monoclinic Ca2MnCr3O9 [P2_1/m] was studied in PBE+U, where its formation energy equals -2.4 eV atom⁻¹.
Al4TeSe2S [P3m1] was studied in r2SCAN+D3(BJ) (remark: doubtful: it includes the strain energy of another functional's geometry), where its formation energy equals -0.7 eV atom⁻¹.
Within DFT-PBE, orthorhombic ordered Hf0.5Zr0.5Si0.5Ge0.5O4 [Imm2] (remark: doubtful: it includes the strain energy of another functional's geometry) is found to have a formation energy of -2.6 eV atom⁻¹.
Within PBE+U, rhombohedral Ni3AlB6O15 [R3] is found to have a formation energy of -2.3 eV atom⁻¹.
monoclinic Hf3Ti2CrN6 [Pm] was studied in PET-OMat-S (machine-learned potential), where its formation energy equals -1.5 eV atom⁻¹.
tetragonal SrCuSnO4 [I4mm] was studied in MACE-MPA-0 (machine-learned potential), where its formation energy equals -1.6 eV atom⁻¹.
cubic ordered Ba0.5Sr0.5F2 [Fd-3m] was studied in r2SCAN+rVV10 (remark: doubtful: it includes the strain energy of another functional's geometry), where its formation energy equals -4.2 eV atom⁻¹.
rhombohedral Mg5In [R32] was studied in DFT (LDA) (remark: doubtful: it includes the strain energy of another functional's geometry), where its formation energy equals -0.1 eV atom⁻¹.